Simulation summary

rev-vdW-DF2 gives O3* → O2* + O* on Ir(111) precovered with 1.9 hfac nm⁻² (1.61 nm² cell, hfac: hexafluoroacetylacetonate) (remark: this method missed its lab check on clean surfaces' barriers; no saddle, as the path falls straight to the products; the top lies below the separated reactants or products) a highest energy on the proposed pathway, referenced to products adsorbed on separate slabs of 2.01 eV and a highest energy on the proposed pathway, relative to the vapor-phase reactant of -2.54 eV.
optB88-vdW//rev-vdW-DF2 predicts that SiH3CH3* → SiH2CH3* + H* over Si-terminated tetragonal MoSi2(112) in the presence of 6.5 CH3 per nm² (supercell area of 1.24 nm²) (remark: the same calculation in rev-vdW-DF2 missed its lab check on clean surfaces' barriers; the surface itself rearranges; an adsorbed state may be short-lived; the layer has a lower arrangement that the search missed; the barrier may be far too high, as the path may not begin at the reactant's lowest pose; counts from the reactant's rearranged layer; the top may be too high, as its layer is in a higher form than the reactant's; may include a further rebuilding of the surface; the barrier may be far too high, as the top wasn't joined to the reactant; no saddle, as the path falls straight to the products) has a highest energy on the proposed pathway, referenced to products adsorbed on separate slabs of 0.99 eV.
optB88-vdW//rev-vdW-DF2 predicts that the reaction SiH4* → SiH3* + H* on Ni/Si-terminated NiSi(111) precovered with 1.3 iPr-amd per nm² (1.54 nm² cell, iPr-amd: N,N'-diisopropylacetamidinate) (remark: the same calculation in rev-vdW-DF2 missed its lab check on clean surfaces' barriers; no saddle was found on the path) has a highest energy on the proposed pathway, referenced to products adsorbed on separate slabs of 1.31 eV.
r²SCAN+rVV10//rev-vdW-DF2 predicts that the reaction SiH2Cl2* → SiHCl2* + H* on Si-terminated TaSi2(10-12) precovered with 7.9 Br per nm² (1.53 nm² cell) (remark: the same calculation in rev-vdW-DF2 missed its lab check on clean surfaces' barriers; the surface itself rearranges; the layer rearranges into a higher form than its reference, and a lower one may exist; the layer has a lower arrangement that the search missed; may include a further rebuilding of the surface; the barrier may be far too high, as the top wasn't joined to the reactant; no saddle, as the path falls straight to the products) has a highest energy on the proposed pathway, referenced to products adsorbed on separate slabs of 1.16 eV.
RPBE//rev-vdW-DF2 gives the reaction AlH(CH3)2* → AlH(CH3)* + CH3* on Al-terminated γ-TiAl(110) precovered with 7.3 I per nm² (1.37 nm² cell) (remark: the surface itself rearranges; an adsorbed state may be short-lived; the layer rearranges into a lower form than its reference; the layer has a lower arrangement that the search missed; the barrier may be too high, as the path starts above the reactants' lowest state; counts from the reactant's rearranged layer; the top may be too high, as its layer is in a higher form than the reactant's; the search may have missed a lower arrangement of the layer; may include a further rebuilding of the surface; no saddle was found on the path) a highest energy on the proposed pathway, referenced to products adsorbed on separate slabs of 0.78 eV.
rev-vdW-DF2 gives O3* dissociation to O2* and O* on Rh(211) with 1.7 preadsorbed methylcyclopentadienyl groups per nm² (supercell area of 1.78 nm²) (remark: this method missed its lab check on clean surfaces' barriers; the layer rearranges into a lower form than its reference; it may split as it lands; the layer has a lower arrangement that the search missed; no saddle was found on the path) a highest energy on the proposed pathway, referenced to products adsorbed on separate slabs of 2.81 eV.
rev-vdW-DF2 gives the reaction SiH4* → SiH3* + H* on Mo(110) precovered with 1.7 acac per nm² (1.75 nm² cell, acac: acetylacetonate) (remark: this method missed its lab check on clean surfaces' barriers; an adsorbed state may be short-lived; the search may have missed a lower arrangement of the layer; no saddle, as the path falls straight to the products; the top lies below the separated reactants or products) a highest energy on the proposed pathway, referenced to products adsorbed on separate slabs of 0.58 eV.
rev-vdW-DF2 gives the splitting of surface-bound Si2H6 into adsorbed SiH3SiH2 and one hydrogen adatom on the silicon-terminated (10-12) face of NbSi2 precovered with 5.2 iodine atoms per square nanometer (supercell area of 1.53 nm²) (remark: this method missed its lab check on clean surfaces' barriers; the layer rearranges into a higher form than its reference, and a lower one may exist; no saddle, as the path falls straight to the products; the top lies below the separated reactants or products) a highest energy on the proposed pathway, referenced to products adsorbed on separate slabs of 0.62 eV.
RPBE//rev-vdW-DF2 predicts that the elementary step Al(CH3)3* → Al(CH3)2* + CH3* on IrAl(110) (Al/Ir termination) precovered with 2.9 CH2CHCH2 per nm² (supercell area of 1.02 nm²) (remark: no saddle, as the path falls straight to the products) has a highest energy on the proposed pathway, referenced to products adsorbed on separate slabs of 0.81 eV and a highest energy on the proposed pathway, relative to the vapor-phase reactant of 0.17 eV.